Simulation summary

ordered ScBr₀.₅Cl₁.₅ (C2/m, No. 12); r2SCAN+rVV10; Sc 3d orbital occupancy per atom 1.7; mean energy of the filled scandium 3d states measured from the valence band edge -3.02 eV; Br 4p orbital occupancy per atom 5.4; mean energy of the filled bromine 4p states measured from the valence band edge -5.04 eV; Cl 3p orbital occupancy per atom 5.4; mean energy of the filled chlorine 3p states measured from the valence band edge -5.85 eV
CrCo₃Ir₁₂ (P4/mmm, No. 123); r2SCAN+SOC; m_orb(Cr) for M ∥ c 0.060 μB; m_orb(Cr) for M ∥ a 0.050 μB
RhPd₂Pt₆ (C2/m, No. 12); DFT-r2SCAN; width of the hyperbolic region 0.00 eV; mean imaginary part of the interband dielectric function from 800 to 2500 nm 53
Al₂Si₂O₇ (C2/c, No. 15); DFT-r2SCAN; mean Al Bader volume 3.4 Å³; mean Si Bader volume 2.7 Å³; mean O Bader volume 14.8 Å³